{"formula": "rock-salt tin(II) selenide", "case": "neutral tin on the selenium site, periodic cell with 32 atoms", "xc": "PBE0", "remark": "doubtful", "computed energy separation between the highest filled and lowest empty states [eV]": 0.000, "total spin moment per cell [Bohr magnetons]": 0.244, "largest atomic spin magnetic moment [Bohr magnetons]": 0.008}
{"formula": "ordered HgS0.4Te0.6", "sg": "I-4m2, #119", "case": "(100) surface plane, 8.9 Å thin film", "xc": "HSE06", "remark": "doubtful: the cells may differ in a second way, such as a distortion that only some of them made, so their differences needn't come from the stated change", "electron affinity χ [eV]": 4.39}
{"formula": "Pd20Te7", "sg": "R-3", "case": "Cd substituting for Pd (site 3 of 4), 1 in 20", "xc": "PBEsol", "substitution energy E_sub [eV]": 0.14}
{"formula": "tetragonal yttrium disilicide", "case": "platinum substitutional on silicon, sublattice concentration 1/20", "xc": "HSE06", "substitution energy E_sub [eV]": -3.66}
{"formula": "Pb2CdSSe2", "sg": "I4mm", "xc": "HSE06", "computed width of the largest electronic gap close to E_F [eV]": 0.444, "computed energy separation between the highest filled and lowest empty states [eV]": 0.444}
{"formula": "BaBS3", "sg": "P1, #1", "case": "neutral vacant sulfur site (site 1 of 6), 30-atom simulation cell, with respect to the elemental phases", "xc": "r2SCAN", "energy of formation [eV]": 2.31}
{"formula": "Rb2CaBr4", "sg": "C2/m, #12", "case": "(100) surface plane, 12.2 Å thin film", "xc": "HLE17", "ionization potential (IP) [eV]": 7.31}
{"formula": "CsYMnBr6", "sg": "P312", "case": "(11-20) surface, 10.5 Å film", "xc": "LDA", "remark": "doubtful: it includes the strain energy of another functional's geometry", "specific surface energy [J m-2]": 0.28}